{"formula": "Sn2TiZrHf4", "sg": "I4/mmm", "xc": "r2SCAN meta-GGA", "D_calc [g cm⁻³]": 10.73, "average nearest-neighbor distance ⟨d_NN⟩ [Å]": 3.097, "lattice parameter a [Å]": 6.222, "lattice constant c [Å]": 8.721, "average distance from Zr to its 12 nearest neighbors [Å]": 3.102, "average distance from Hf to its 12 nearest neighbors [Å]": 3.102}
{"formula": "Zn2ZrHf", "sg": "P4/mmm", "xc": "DFT (PBEsol)", "D_calc [g cm⁻³]": 9.468, "average nearest-neighbor distance ⟨d_NN⟩ [Å]": 2.824, "lattice parameter a [Å]": 3.273, "lattice constant c [Å]": 6.556, "⟨d_NN⟩ (Zn site, 12-fold coordination) [Å]": 2.975}
{"formula": "Cd4S3Te", "sg": "Pm", "xc": "HSE06 hybrid DFT", "D_calc [g cm⁻³]": 5.041, "average nearest-neighbor distance ⟨d_NN⟩ [Å]": 2.580, "lattice parameter a [Å]": 6.978, "lattice constant b [Å]": 4.284, "lattice constant c [Å]": 7.421, "angle β between the conventional lattice vectors a and c [deg]": 90.11}
{"formula": "RbC", "sg": "P-62m", "xc": "r2SCAN meta-GGA", "D_calc [g cm⁻³]": 2.951, "average nearest-neighbor distance ⟨d_NN⟩ [Å]": 2.234, "lattice parameter a [Å]": 8.125, "lattice constant c [Å]": 5.757, "⟨d_NN⟩ (Rb site, 6-fold coordination) [Å]": 3.219}
{"formula": "SnCdAuCuTe4", "sg": "I-4", "xc": "r2SCAN meta-GGA", "D_calc [g cm⁻³]": 6.567, "average nearest-neighbor distance ⟨d_NN⟩ [Å]": 2.658, "lattice parameter a [Å]": 6.358, "lattice constant c [Å]": 12.54, "⟨d_NN⟩ (Sn site, 4-fold coordination) [Å]": 2.813}
{"formula": "BiTlTe2", "sg": "R3m", "experiment": "BiTlTe2 (rhombohedral, R-3m): density = 8.06 g/cm³ (experimental density)", "xc": "HSE06 hybrid DFT", "D_calc [g cm⁻³]": 7.708, "average nearest-neighbor distance ⟨d_NN⟩ [Å]": 3.202, "lattice parameter a [Å]": 4.483, "lattice constant c [Å]": 24.83, "Te-site bond distance averaged over the first neighbor shell [Å]": 3.228}
{"formula": "Ta2P3", "sg": "P-6m2", "xc": "r2SCAN meta-GGA", "D_calc [g cm⁻³]": 8.927, "average nearest-neighbor distance ⟨d_NN⟩ [Å]": 2.367, "lattice parameter a [Å]": 3.396, "lattice constant c [Å]": 8.473, "⟨d_NN⟩ (Ta site, 6-fold coordination) [Å]": 2.517}
{"formula": "Na2MgSiSe4", "sg": "I-42m", "xc": "HSE06 hybrid DFT", "D_calc [g cm⁻³]": 3.121, "average nearest-neighbor distance ⟨d_NN⟩ [Å]": 2.464, "lattice parameter a [Å]": 5.723, "lattice constant c [Å]": 13.46, "⟨d_NN⟩ (Na site, 4-fold coordination) [Å]": 2.842}
{"formula": "Ti2O", "sg": "P42/mnm", "experiment": "Ti2O (hexagonal, P-3m1): density = 5 g/cm³ (X-ray density)", "xc": "r2SCAN meta-GGA", "D_calc [g cm⁻³]": 5.059, "average nearest-neighbor distance ⟨d_NN⟩ [Å]": 2.025, "lattice parameter a [Å]": 4.955, "lattice constant c [Å]": 2.988, "⟨d_NN⟩ (Ti site, 3-fold coordination) [Å]": 2.076}
{"formula": "V3Si5Ge", "sg": "C2", "xc": "r2SCAN meta-GGA", "D_calc [g cm⁻³]": 5.272, "average nearest-neighbor distance ⟨d_NN⟩ [Å]": 2.475, "lattice parameter a [Å]": 4.573, "lattice constant b [Å]": 7.922, "lattice constant c [Å]": 6.362, "angle β between the conventional lattice vectors a and c [deg]": 90.04}
{"formula": "AlInSb2", "sg": "P2/m", "xc": "r2SCAN meta-GGA", "D_calc [g cm⁻³]": 6.035, "average nearest-neighbor distance ⟨d_NN⟩ [Å]": 2.860, "lattice parameter a [Å]": 5.207, "lattice constant b [Å]": 4.132, "lattice constant c [Å]": 5.255, "angle β between the conventional lattice vectors a and c [deg]": 110.3}
{"formula": "PtIrW2", "sg": "Cmmm", "xc": "r2SCAN meta-GGA", "D_calc [g cm⁻³]": 20.81, "average nearest-neighbor distance ⟨d_NN⟩ [Å]": 2.734, "lattice parameter a [Å]": 5.468, "lattice constant b [Å]": 8.056, "lattice constant c [Å]": 2.735, "shortest W nearest-neighbor distance [Å]": 2.734}
{"formula": "TiSi3C4", "sg": "Cm", "xc": "r2SCAN meta-GGA", "D_calc [g cm⁻³]": 3.395, "average nearest-neighbor distance ⟨d_NN⟩ [Å]": 1.900, "lattice parameter a [Å]": 10.49, "lattice constant b [Å]": 3.129, "lattice constant c [Å]": 5.453, "angle β between the conventional lattice vectors a and c [deg]": 100.1}
{"formula": "YHfZr", "sg": "P3m1", "xc": "DFT (PBEsol)", "D_calc [g cm⁻³]": 8.191, "average nearest-neighbor distance ⟨d_NN⟩ [Å]": 3.126, "lattice parameter a [Å]": 3.235, "lattice constant c [Å]": 8.023, "⟨d_NN⟩ (Hf site, 12-fold coordination) [Å]": 3.220}
{"formula": "Zn4PbTe3Se2", "sg": "C2/m", "xc": "r2SCAN meta-GGA", "D_calc [g cm⁻³]": 7.078, "average nearest-neighbor distance ⟨d_NN⟩ [Å]": 2.710, "lattice parameter a [Å]": 13.60, "lattice constant b [Å]": 4.112, "lattice constant c [Å]": 9.950, "angle β between the conventional lattice vectors a and c [deg]": 121.6}
{"formula": "IrNbTaTi", "sg": "F-43m", "case": "(001)-plane biaxial strain: -1%", "xc": "r2SCAN meta-GGA", "D_calc [g cm⁻³]": 13.36, "average nearest-neighbor distance ⟨d_NN⟩ [Å]": 2.748, "distance from niobium to the closest atom in its first coordination shell [Å]": 2.748, "longest center-to-vertex distance in the Nb coordination polyhedron [Å]": 2.748, "strain along the (001) plane normal [%]": 0.923}